Simulation summary

| Compound | System | Theory | Remark | Shortest bond from adsorbate Zn to surface As [angstrom] | Shortest bond from adsorbate C to surface Ga [angstrom] | Largest change in Zn-C bond length on adsorption [angstrom] | Largest change in C-H bond length on adsorption [angstrom] |
|---|---|---|---|---|---|---|---|
| ZnEt2 adsorbed on bare In0.5Ga0.5As(110) | coverage 0.51 × 10¹⁴ cm⁻², molecular state | r2SCAN+rVV10 | the alloy is an ordered stand-in | 2.48 | 2.14 | 0.342 | 0.017 |